Simulation summary

crystal, case, method, remark, result
P-substituted 3C-SiC (F-43m) at a doping level of 1.8×10²¹ atoms/cm³ (3.7% of C lattice positions), "non-SOC calculation, ordered array of neutral impurities, host at its undoped r2SCAN lattice constants", TASK on r2SCAN geometries, not checked against measurements, "Fermi level position above the CBM (pristine host, same electron density, compensating jellium) 0.766 eV"
Si3Ge (P-4m2) with As on 2.08% of the Si sites (7.5×10²⁰ cm⁻³), "ordered alloy, periodic array of neutral dopants, site beside 2 Si and 2 Ge, at the undoped r2SCAN lattice, site symmetry mm2, no spin-orbit coupling", HSE06 on r2SCAN geometries, "not checked against measurements; another form is close in energy, and other methods may prefer it; the sampled k-points may miss some valleys", "Fermi level position above the CBM (pristine host, same electron density, compensating jellium) 0.409 eV"
Ge (Fd-3m) with Sb on 0.463% of the Ge sites (2.0×10²⁰ cm⁻³), "periodic array of neutral dopants, at the undoped r2SCAN lattice, no spin-orbit coupling, conduction band edge taken at L", TASK on r2SCAN geometries, not checked against measurements; the sampled k-points may miss some valleys, "Fermi level position above the CBM (pristine host, same electron density, compensating jellium) 0.200 eV"
"Ge-doped β-Ga₂O₃ (C2/m, 1.67% of Ga sites substituted, 6.3×10²⁰ cm⁻³)", "neutral dopant in a periodic supercell, site coordinated by 4 O, undoped r2SCAN lattice parameters, Cs site symmetry, without SOC", LAK on r2SCAN geometries, "not checked against measurements; another form is close in energy, and other methods may prefer it", εF − εc 0.814 eV